{"compound": "4H-SiC", "space_group": "P63mc", "system": "O on C's site next to a vacancy of C, on the hexagonal site of C and the quasi-cubic site of C, net spin 1 μB at charge +3 and 0 μB at charge +2", "method": "HISS", "remark": "one charge is never the lowest (negative U); the pair isn't bound at some charges; such values missed their lab check", "vertical emission energy for radiative capture of an electron by the defect in charge state +3 [eV]": 2.48, "vertical absorption energy for exciting a valence band electron to the defect at charge +3 [eV]": 1.20}
{"compound": "monoclinic ZrO2", "space_group": "P21/c", "system": "Au on Zr's site, net spin 1 μB at charge -2 and 0 μB at charge -3, in a metastable form at charge -2", "method": "r2SCAN meta-GGA", "remark": "it has rearranged away from the named sites; the host also self-traps holes; such energies were too low in their lab check", "vertical emission energy for radiative hole capture at charge state -3 [eV]": 0.77, "vertical absorption energy for exciting a valence band electron to the defect at charge -2 [eV]": 3.80}
{"compound": "monoclinic HfO2", "space_group": "P21/c", "system": "C on O's site next to a vacancy of O, on the O site with 4 Hf neighbours at a mean 2.20 Å and the O site with 3 Hf neighbours at a mean 2.08 Å, net spin 0 μB at charge 0 and 1 μB at charge -1", "method": "HSE06 hybrid DFT", "remark": "the host also self-traps holes; such energies were too low in their lab check", "vertical emission energy for radiative hole capture at charge state -1 [eV]": 3.46, "vertical absorption energy for exciting a valence band electron to the defect at charge 0 [eV]": 5.57}
{"compound": "GaN (gallium(III) nitride)", "system": "calcium-manganese pair (Ca_Ga–Mn_Ga), total magnetic moment 4 μB for q = -1 and 5 μB for q = -2", "method": "HISS", "remark": "the pair isn't bound at some charges; such values missed their lab check", "vertical emission energy for radiative capture of an electron by the defect in charge state -1 [eV]": 0.67, "vertical electron photoionization energy of the defect in charge state -2 [eV]": 2.28, "vertical emission energy for radiative hole capture at charge state -2 [eV]": 1.78, "vertical absorption energy for exciting a valence band electron to the defect at charge -1 [eV]": 3.39}
{"compound": "HfZrO4", "space_group": "Pc", "system": "Fe on Hf's site, net spin 5 μB at charge -1 and 4 μB at charge -2", "method": "HISS", "remark": "the host also self-traps holes; such values missed their lab check", "vertical emission energy for radiative hole capture at charge state -2 [eV]": 2.56, "vertical absorption energy for exciting a valence band electron to the defect at charge -1 [eV]": 4.74}
{"compound": "β-trisilicon tetranitride", "space_group": "P63/m", "system": "carbon-germanium pair (C_Si–Ge_Si), total magnetic moment 1 μB for q = -1 and 0 μB for q = -2", "method": "DD-r2SCAN", "remark": "such values missed their lab check", "vertical emission energy for radiative capture of an electron by the defect in charge state -1 [eV]": 0.53, "vertical electron photoionization energy of the defect in charge state -2 [eV]": 4.12, "vertical emission energy for radiative hole capture at charge state -2 [eV]": 2.83, "vertical absorption energy for exciting a valence band electron to the defect at charge -1 [eV]": 6.42}
{"compound": "bixbyite indium sesquioxide", "system": "indium-site osmium (Os_In), In site in a shell of 6 O, mean radius 2.19 Å, charge states +3 and +2 with net moments of 2 μB and 3 μB respectively, the +2 state being metastable", "method": "r2SCAN meta-GGA", "remark": "such energies were too low in their lab check", "vertical emission energy for radiative capture of an electron by the defect in charge state +3 [eV]": 0.27}
{"compound": "rutile titania", "space_group": "P42/mnm", "system": "titanium-site vanadium, total magnetic moment 0 μB for q = +1 and 1 μB for q = 0", "method": "DD-r2SCAN", "remark": "depends on the cell's size; such values missed their lab check", "vertical emission energy for radiative capture of an electron by the defect in charge state +1 [eV]": 0.41, "vertical electron photoionization energy of the defect in charge state 0 [eV]": 2.86}
{"compound": "beta-Ga2O3", "space_group": "C2/m", "system": "interstitial H next to interstitial O, net spin 1 μB at charge +2 and 0 μB at charge +1", "method": "HSE06 hybrid DFT", "remark": "the pair isn't bound at some charges; such energies were too low in their lab check", "vertical emission energy for radiative capture of an electron by the defect in charge state +2 [eV]": 1.55}